Computed values

Fr4TlIBr4 (space group P4mm) / r2SCAN+rVV10 / heat of formation: -1.72 eV/atom
thallium(I) sulfide (space group P-3) / DFT-HSE06 / calculated Eg: 1.12 eV [measured: Tl2S (R-3): band gap 1.0 eV (approximate)]